DFT results

DFT-PBEsol run on Si3CO8 [C2, No. 5] finished: E_form = -2.3 eV/atom
r²SCAN-L run on Ru5Cu3 [P-6m2, No. 187] finished: volume = 13 A^3/atom
RPA@r²SCAN run on Ta4AlGe [I422, No. 97] finished: E_form = -0.3 eV/atom
DFT (r2SCAN) run on Sr2PdCu [R3m, No. 160] finished: volume = 32 A^3/atom
hybrid DFT (HSE06) run on η-Ti3N2 [R-3m, No. 166] (remark: without LO-TO splitting) finished: ω_max(Γ) = 560 cm^-1
MACE-MPA-0 (machine-learned potential) run on Hf3TiPd2 [P4mm, No. 99], -0.8% biaxial strain in the (001) plane finished: volume = 19 A^3/atom
SevenNet-l3i5 (machine-learned potential) run on InNi2Ga [P4/mmm, No. 123] finished: bulk modulus K = 127 GPa
rVV10 run on Sn2Ge2Se2STe [Pm, No. 6] finished: bulk modulus K = 27 GPa
OFR2 run on Sr2H2O2ClBr [P3m1, No. 156] finished: directionally averaged hole effective mass (harmonic mean) = 1.450 m0
DD-r²SCANH run on Mg2Cd3S5 [R3m, No. 160], at 0.5 GPa finished: calculated direct gap Eg,dir = 3.443 eV
r²SCAN+D3(BJ) run on Ge4SF6 [R3, No. 146], at 6 GPa finished: lowest optical phonon frequency at Γ (imaginary shown as negative) = 68.12 cm^-1
PET-MAD-S 1.6 (machine-learned potential) run on Au4CuSn3 [Pmm2, No. 25] finished: volume = 21 A^3/atom